compound & symmetry & system & functional & remark & result \\
\hline
Cu$_2$NiCo & #160 & - & r2SCAN & - & density of states within about 0.4 eV of the Fermi energy 0.695 states/eV per atom; spin polarisation in the vicinity of the Fermi level -60.11 %; largest atomic spin magnetic moment 1.901 μB \\
gallium antimonide (GaSb) & - & Ga-site Ag, 12.5% Ag & r2SCAN+D3(BJ) & doubtful & total spin magnetic moment of the cell 0.344 μB; largest atomic spin magnetic moment 0.036 μB \\